* the reaction Ru(C2H4)Cp(CO)2* → RuCp(CO)2* + C2H4* on Ru(10-11): r²SCAN+rVV10//rev-vdW-DF2 (remark: the same calculation in rev-vdW-DF2 missed its lab check; a ligand is bound by another atom than usual; DFT didn't follow the whole path) forward activation barrier from the adsorbed reactant 0.59 eV
* MoO(NH$_{2}$)Cl* decomposition to MoO(NH$_{2}$)* + Cl* over Mo/N-terminated β-Mo$_{2}$N(001): optB88-vdW//rev-vdW-DF2 (remark: the same calculation in rev-vdW-DF2 missed its lab check) forward activation barrier from the adsorbed reactant 0.03 eV
* the reaction Al(CH3)3F* → Al(CH3)3* + F* on Al-terminated Al3Ta(110): r²SCAN+rVV10//rev-vdW-DF2 (remark: the same calculation in rev-vdW-DF2 missed its lab check; only an estimate, as no saddle converged) forward activation barrier from the adsorbed reactant 0.73 eV
* the reaction Mo(CH3C(CH2)(CH3)N)((CH3)3CN)(N(CH3)2)2* → Mo((CH3)3CN)(N(CH3)2)2* + CH3C(CH2)(CH3)N* on Mo(321): optB88-vdW//rev-vdW-DF2 (remark: the same calculation in rev-vdW-DF2 missed its lab check) forward activation barrier from the adsorbed reactant 0.92 eV
* SiH$_{3}$SiHSiH$_{3}$* → SiH$_{3}$SiH* + SiH$_{3}$* on Si-terminated tetragonal MoSi$_{2}$(112): rev-vdW-DF2 (remark: this method missed its lab check; the saddle is mainly another motion than the bond's breaking) forward activation barrier from the adsorbed reactant 0.55 eV
* CH$_{2}$CCHCCH_ad → CH$_{2}$CCHC_ad + CH_ad on NiSi(010) (Ni/Si-term., b < a < c): rev-vdW-DF2 (remark: this method missed its lab check) forward activation barrier from the adsorbed reactant 1.66 eV, transition-state energy relative to the gas-phase reactant -2.82 eV
* CHC(C)NCHC* → CCHNCC* + CH* on Ni(111): rev-vdW-DF2 (remark: this method missed its lab check) forward activation barrier from the adsorbed reactant 0.68 eV
* elementary step cyclo[C(CC)CCHCHCH]_ads → CCHCHCHCCC_ads at the Al/Ni-terminated NiAl(110) surface: rev-vdW-DF2 (remark: this method missed its lab check) forward activation barrier from the adsorbed reactant 1.49 eV